compound, system, method, remark, axial hyperfine parameter b for platinum-195 (defined by A∥ = a + 2b) [MHz]
rutile GeO2, "Pt substitutional on Ge, charge +1, spin 1/2, about D2h symmetry, nucleus: Pt with 6 O at 1.91 to 1.95 Å, part of the defect and with the most spin", DD-PBE0 on HSE06 geometries, "transition-metal guests' couplings missed their lab check; the orbital term is left out, and may be large", -204